Zn at the Σ17 (530)[001] symmetric tilt grain boundary in bcc Mo, substituting for Mo, 3.46 solute atoms per nm² by LAK + Landauer transport (remark: the same calculation in r2SCAN missed its lab check on pure metals' clean boundaries; may not be converged) → additional specific resistance due to the solute -0.014 fΩ m², AR 0.922 fΩ m², mean reflection coefficient for electrons 51.6 %, area-normalized Landauer conductance 0.5596 ×10¹⁵ S/m²